TiV2O6 [C2/m, No. 12]
functional: r2SCAN+U
magnitude of e²qQ/h at the V site: 7.74 MHz
highest-frequency V NQR line: 1.66 MHz

CaCo2Ga2 [I4/mmm]
functional: DFT-r2SCAN
magnitude of e²qQ/h at the Co site: 19.1 MHz
highest-frequency Co NQR line: 4.08 MHz
Vzz at the Ga nucleus: 6.26 ×10²¹ V/m²
gallium electric field gradient (EFG) asymmetry parameter: 0.00
magnitude of e²qQ/h at the Ga site: 25.9 MHz
highest-frequency Ga NQR line: 12.9 MHz

Mg8Cu2Zn [Immm, No. 71]
functional: DFT-r2SCAN
magnitude of e²qQ/h at the Zn site: 6.35 MHz
highest-frequency Zn NQR line: 1.73 MHz

Zr3Ir2CuZn2Al [Amm2, No. 38]
functional: DFT-r2SCAN
magnitude of e²qQ/h at the Zn site: 7.49 MHz
highest-frequency Zn NQR line: 2.10 MHz
Vzz at the Al nucleus: 1.32 ×10²¹ V/m²
aluminum electric field gradient (EFG) asymmetry parameter: 0.87
magnitude of e²qQ/h at the Al site: 4.67 MHz
highest-frequency Al NQR line: 1.26 MHz

V2AlB6 [P6/mmm, No. 191]
functional: DFT-r2SCAN
magnitude of e²qQ/h at the Al site: 1.39 MHz
highest-frequency Al NQR line: 0.418 MHz
Vzz at the B nucleus: 0.61 ×10²¹ V/m²
boron electric field gradient (EFG) asymmetry parameter: 0.15
magnitude of e²qQ/h at the B site: 0.603 MHz
highest-frequency B NQR line: 0.302 MHz

TiGeO3 [I4/m, No. 87]
functional: r2SCAN+U+rVV10
magnitude of e²qQ/h at the Ge site: 112 MHz
highest-frequency Ge NQR line: 18.6 MHz

GaCrTaO6 [P42nm]
functional: r2SCAN+U
magnitude of e²qQ/h at the Cr site: 30.8 MHz
highest-frequency Cr NQR line: 15.8 MHz
Vzz at the Ta nucleus: 15.8 ×10²¹ V/m²
tantalum electric field gradient (EFG) asymmetry parameter: 0.08
magnitude of e²qQ/h at the Ta site: 1209 MHz
highest-frequency Ta NQR line: 259 MHz

Zr2ZnAl [I4/mmm, No. 139]
functional: DFT-r2SCAN
magnitude of e²qQ/h at the Zn site: 9.35 MHz
highest-frequency Zn NQR line: 2.81 MHz
Vzz at the Al nucleus: -2.27 ×10²¹ V/m²
aluminum electric field gradient (EFG) asymmetry parameter: 0.00
magnitude of e²qQ/h at the Al site: 8.04 MHz
highest-frequency Al NQR line: 2.41 MHz